Computed values

Calculations on an As atom (bonded to 2 Ga at 2.40 to 2.42 Å and 1 Al at 2.68 Å; 0.0 Å from the defect's centre; 0.7 Å into the GaAs from the interface) at an As dangling bond (backed by two Ga and one Al) (charge -1; 0.7 Å into the GaAs from the interface) in a stack of Al2O3 on GaAs(001) with As termination with HSE06 (remark: one small model of the interface) yield a q_As (IAO, ground state) of -0.37 e.